Simulation summary

## HCl adsorbed on the Ru (0001) facet
optB88-vdW//rev-vdW-DF2 results
remark: the same calculation in rev-vdW-DF2 missed its lab check; some starts fell apart, so it may be short-lived
adsorption energy ΔE_ads (exothermic negative): -0.37 eV

## CH3CCC(CH3)O adsorbed on Co/Si-terminated CoSi2(110)
optB88-vdW//rev-vdW-DF2 results
remark: the same calculation in rev-vdW-DF2 missed its lab check
adsorption energy ΔE_ads (exothermic negative): -3.11 eV
formation energy taking CH4(g), H2O(g) and H2(g) as reference states: 4.23 eV

## CF3COOH on trimethylsilylated α-cristobalite SiO2(101) (2.4 OSiMe3 and 2.4 OH per nm²), 0.61 intact molecules per nm²
RPBE-D3//r2SCAN+rVV10 results
remark: not checked against measurements; distant slab atoms move, so it may depend on the cell's size; one of several forms of this termination; at best metastable, as a reacted form is lower in r2SCAN+rVV10
adsorbate binding energy Eb (more negative = stronger binding): -0.65 eV

## Si2H6 adsorbed on the fluorinated α-Al2O3(0001) surface with a bridging F density of 15.3 nm⁻², 0.73 intact molecules per nm²
r2SCAN+rVV10 results
remark: not checked against measurements
adsorbate binding energy Eb (more negative = stronger binding): -0.21 eV

## SiMe4 adsorbed on bare AlN(10-10), 1.08 intact molecules per nm²
RPBE-D3//r2SCAN+rVV10 results
remark: not checked against measurements; at best metastable, as a reacted form is lower in r2SCAN+rVV10
adsorbate binding energy Eb (more negative = stronger binding): -0.87 eV

## Ti(NMe2)4 adsorbed on a free sheet of graphene, 0.77 intact molecules per nm²
RPBE-D3//r2SCAN+rVV10 results
remark: not checked against measurements
adsorbate binding energy Eb (more negative = stronger binding): -0.66 eV

## H2O2 adsorbate on a hydroxylated monoclinic HfO2(-111) surface with terminal and bridging OH coverages of 2.3 and 2.3 per nm², respectively, 0.76 intact molecules per nm²
rev-vdW-DF2//r2SCAN+rVV10 results
remark: not checked against measurements
adsorbate binding energy Eb (more negative = stronger binding): -1.40 eV

## tBuCOOH adsorbed on Mo(110), with half a layer of O in threefold hollows (2×1), 0.89 intact molecules per nm²
rev-vdW-DF2 results
remark: not checked against measurements
adsorbate binding energy Eb (more negative = stronger binding): -1.41 eV

## pyrrole adsorbed on β-Si3N4(0001) with 6.0 F and 6.0 NH per nm², 0.67 intact molecules per nm²
rev-vdW-DF2//r2SCAN+rVV10 results
remark: not checked against measurements
adsorbate binding energy Eb (more negative = stronger binding): -0.39 eV

## octafluorocyclobutane adsorbed on Si(111), with one H on each top Si atom, coverage 0.87 per nm², intact
HSE06-D3//r2SCAN+rVV10 results
remark: not checked against measurements
adsorbate binding energy Eb (more negative = stronger binding): -0.22 eV

## adsorbed CH3OH on ε-TaN(10-11) (N termination)
RPBE//rev-vdW-DF2 results
remark: the same calculation in rev-vdW-DF2 missed its lab check
adsorption energy ΔE_ads (exothermic negative): -0.86 eV
formation energy taking CH4(g), H2O(g) and H2(g) as reference states: 0.43 eV

## N2H4 on an unpassivated Si0.5Ge0.5(100) film surface, buckled dimers, primitive (2×2) reconstruction, 0.82 intact molecules per nm²
HSE06-D3//r2SCAN+rVV10 results
remark: the same calculation in r2SCAN+rVV10 missed its lab check; one random arrangement of the alloy
adsorbate binding energy Eb (more negative = stronger binding): -1.80 eV

## Rh(acac)(cod) adsorbed on Rh(111) precovered with 2.5 CH3 per nm², 1.57 nm² cell, acac: acetylacetonate, cod: 1,5-cyclooctadiene
RPBE//rev-vdW-DF2 results
remark: the same calculation in rev-vdW-DF2 missed its lab check on clean surfaces; the layer rearranges into a higher form than its reference, and a lower one may exist; the search may have missed a lower arrangement of the layer
adsorption energy ΔE_ads (exothermic negative): 0.29 eV
shift in adsorption energy vs. the clean surface (positive if weaker): -0.21 eV

## N(CH3)3 adsorbed on Ni(111)
RPBE//rev-vdW-DF2 results
remark: the same calculation in rev-vdW-DF2 missed its lab check
adsorption energy ΔE_ads (exothermic negative): 0.00 eV
formation energy taking CH4(g), NH3(g) and H2(g) as reference states: 3.17 eV

## C2H4 adsorbed at the bare (110) facet of RuAl, 1.00 intact molecules per nm²
r2SCAN+rVV10 results
remark: this method missed its lab check
adsorbate binding energy Eb (more negative = stronger binding): -1.56 eV

## SiF3I on Ni-terminated delta-Ni2Si(100) (axes b < a < c)
RPBE//rev-vdW-DF2 results
remark: the same calculation in rev-vdW-DF2 missed its lab check
adsorption energy ΔE_ads (exothermic negative): -0.10 eV
formation energy relative to HF(g), SiH4(g), HI(g) and H2(g): -4.08 eV

## Si2H6 adsorbed on Sc/Si-terminated ScSi(010) (axes c < a < b)
rev-vdW-DF2 results
remark: this method missed its lab check
adsorption energy ΔE_ads (exothermic negative): -1.84 eV
reaction energy of formation from gaseous SiH4 and gaseous H2: -1.73 eV

## RuCp2 adsorbed on bare rutile TiO2(110), 0.87 intact molecules per nm²
ωB97M-V//r2SCAN+rVV10 results
remark: not checked against measurements; depends on the slab's thickness
adsorbate binding energy Eb (more negative = stronger binding): -0.94 eV

## amorphous InGaZnO4 bearing 6.9 OH per nm², with adsorbed C2H4, 0.86 intact molecules per nm²
HSE06-D3//r2SCAN+rVV10 results
remark: not checked against measurements; one small patch, and a learned potential made the glass; the surface is metastable, as it has a lower form; a bond of the surface opens
adsorbate binding energy Eb (more negative = stronger binding): -0.79 eV

## SiH3F adsorbed on Si-terminated hexagonal MoSi2(10-11)
RPBE//rev-vdW-DF2 results
remark: the same calculation in rev-vdW-DF2 missed its lab check
adsorption energy ΔE_ads (exothermic negative): 0.10 eV
formation energy taking HF(g), SiH4(g) and H2(g) as reference states: -0.87 eV

## SiH2(NHtBu)2 adsorbed on hydroxylated hexagonal La2O3(0001), with 10.0 OH per nm², 0.83 intact molecules per nm²
HSE06-D3//r2SCAN+rVV10 results
remark: not checked against measurements; one of several forms of this termination; the surface is metastable, as it has a lower form; a bond of the surface opens
adsorbate binding energy Eb (more negative = stronger binding): -1.55 eV

## OH adsorbed on fluorinated β-Ga2O3(010) with 2.9 terminal and 8.7 bridging F per nm², 0.73 intact molecules per nm²
RPBE-D3//r2SCAN+rVV10 results
remark: not checked against measurements; the surface is metastable, as it has a lower form
adsorbate binding energy Eb (more negative = stronger binding): -1.09 eV

## Mo(CO)6 adsorbed on Ge(100)-(2×1), with one Cl on each dimer atom, coverage 0.78 per nm², intact
rev-vdW-DF2//r2SCAN+rVV10 results
remark: not checked against measurements
adsorbate binding energy Eb (more negative = stronger binding): -0.31 eV

## Al(CH3CH(CH2)CH3)3 adsorbed on Al/Ni-terminated NiAl(110) precovered with 3.0 (Cp) per nm², surface cell area 1.64 nm²
optB88-vdW//rev-vdW-DF2 results
remark: the same calculation in rev-vdW-DF2 missed its lab check on clean surfaces; it may split as it lands
adsorption energy ΔE_ads (exothermic negative): -1.40 eV